First-principles data

Task: estimate the DFT-r2SCAN result for monoclinic KVOF4 (P21/c, No. 14).
Answer: avg. Bader charge (K) 0.93 e, avg. Bader charge (V) 2.45 e, avg. Bader charge (O) -0.71 e and avg. Bader charge (F) -0.67 e

Q: What does DFT-r2SCAN give for tetragonal ordered Hf0.5Zr0.5PdAgIn (P-4m2, No. 115)?
A: The avg. Bader charge (Hf) is 1.66 e, the avg. Bader charge (Zr) is 1.60 e, the avg. Bader charge (Pd) is -1.14 e, the avg. Bader charge (Ag) is -0.67 e and the avg. Bader charge (In) is 0.18 e.

Q: What does r²SCAN+rVV10 give for monoclinic Ba3ScP3 (P21/c, No. 14)?
A: The avg. Bader charge (Ba) is 1.33 e, the avg. Bader charge (Sc) is 1.62 e and the avg. Bader charge (P) is -1.88 e.

Q: What does DFT-r2SCAN give for Mg14InGa (P4/mmm)?
A: The avg. Bader charge (Mg) is 0.50 e, the avg. Bader charge (In) is -3.65 e and the avg. Bader charge (Ga) is -3.31 e.

Task: estimate the r²SCAN+rVV10 result for monoclinic TlSrTaS4 (P21/m, No. 11).
Answer: avg. Bader charge (Tl) 0.69 e, avg. Bader charge (Sr) 1.56 e, avg. Bader charge (Ta) 2.03 e and avg. Bader charge (S) -1.07 e

Q: What does r²SCAN+U give for triclinic K2Mn3O7 (P-1, No. 2)?
A: The avg. Bader charge (K) is 0.86 e, the avg. Bader charge (Mn) is 1.98 e and the avg. Bader charge (O) is -1.10 e.

Q: What does DFT-r2SCAN give for rhombohedral K4Ac3BiO8 (R-3m, No. 166)?
A: The avg. Bader charge (K) is 0.81 e, the avg. Bader charge (Bi) is 1.73 e, the avg. Bader charge (Ac) is 2.16 e and the avg. Bader charge (O) is -1.43 e.

Q: What does DFT-r2SCAN give for tetragonal Ru2GaAs (P4/mmm, No. 123)?
A: The avg. Bader charge (Ru) is -0.31 e, the avg. Bader charge (Ga) is 0.55 e and the avg. Bader charge (As) is 0.07 e.

Task: estimate the DFT-r2SCAN result for Ti2Ni2Al (P42/mnm).
Answer: avg. Bader charge (Ti) 1.36 e, avg. Bader charge (Ni) -1.64 e and avg. Bader charge (Al) 0.55 e

Task: estimate the r²SCAN+rVV10 result for monoclinic Ba6PSe2I3 (C2/m, No. 12).
Answer: avg. Bader charge (Ba) 1.30 e, avg. Bader charge (P) -2.00 e, avg. Bader charge (Se) -1.53 e and avg. Bader charge (I) -0.90 e

Q: What does DFT-r2SCAN give for SrZnGe (P63/mmc)?
A: The avg. Bader charge (Sr) is 1.40 e, the avg. Bader charge (Zn) is -0.17 e and the avg. Bader charge (Ge) is -1.22 e.

Task: estimate the DFT-r2SCAN result for cubic MgNi4Sb (F-43m, No. 216).
Answer: avg. Bader charge (Mg) 1.63 e, avg. Bader charge (Ni) -0.39 e and avg. Bader charge (Sb) -0.07 e

Q: What does r²SCAN+rVV10 give for orthorhombic BaSn2S4 (Pnma, No. 62)?
A: The avg. Bader charge (Ba) is 1.54 e, the avg. Bader charge (Sn) is 1.37 e and the avg. Bader charge (S) is -1.07 e.

Q: What does r²SCAN+U+rVV10 give for triclinic C6H12MnO14P2 (P-1, No. 2)?
A: The avg. Bader charge (Mn) is 1.64 e, the avg. Bader charge (H) is 0.47 e, the avg. Bader charge (C) is 0.73 e, the avg. Bader charge (P) is 3.87 e and the avg. Bader charge (O) is -1.39 e.

Task: estimate the DFT-r2SCAN result for orthorhombic V2Ni3B2 (Cmmm, No. 65).
Answer: avg. Bader charge (V) 1.26 e, avg. Bader charge (Ni) -0.26 e and avg. Bader charge (B) -0.87 e

Task: estimate the DFT-r2SCAN result for tetragonal Sr2MnRh4Ge3 (P-4m2, No. 115).
Answer: avg. Bader charge (Sr) 1.39 e, avg. Bader charge (Mn) 0.67 e, avg. Bader charge (Rh) -0.85 e and avg. Bader charge (Ge) -0.02 e

Q: What does DFT-r2SCAN give for orthorhombic Pt2AuZn8 (Immm, No. 71)?
A: The avg. Bader charge (Pt) is -1.18 e, the avg. Bader charge (Au) is -0.93 e and the avg. Bader charge (Zn) is 0.41 e.

Q: What does DFT-r2SCAN give for cubic YH3?
A: The avg. Bader charge (Y) is 1.94 e and the avg. Bader charge (H) is -0.65 e.

Q: What does DFT-r2SCAN give for monoclinic EuYF5 (C2/c, No. 15)?
A: The avg. Bader charge (Eu) is 1.73 e, the avg. Bader charge (Y) is 2.39 e and the avg. Bader charge (F) is -0.82 e.

Q: What does r²SCAN+U give for KCu4F8 (C2/m)?
A: The avg. Bader charge (K) is 0.92 e, the avg. Bader charge (Cu) is 1.26 e and the avg. Bader charge (F) is -0.75 e.

Q: What does DFT-r2SCAN give for Ca3Ni7Pd2 (R-3m)?
A: The avg. Bader charge (Ca) is 1.31 e, the avg. Bader charge (Ni) is -0.40 e and the avg. Bader charge (Pd) is -0.56 e.

Task: estimate the DFT-r2SCAN result for tetragonal CaRh2GaSi (I4mm, No. 107).
Answer: avg. Bader charge (Ca) 1.43 e, avg. Bader charge (Rh) -0.99 e, avg. Bader charge (Ga) 0.07 e and avg. Bader charge (Si) 0.47 e

Task: estimate the DFT-r2SCAN result for rhombohedral CaU2O7 (R-3m, No. 166).
Answer: avg. Bader charge (Ca) 1.63 e, avg. Bader charge (U) 3.02 e and avg. Bader charge (O) -1.09 e

Q: What does r²SCAN+rVV10 give for monoclinic C13H10Br2N2 (C2/c, No. 15)?
A: The avg. Bader charge (C) is 0.17 e, the avg. Bader charge (H) is 0.06 e, the avg. Bader charge (N) is -1.27 e and the avg. Bader charge (Br) is -0.14 e.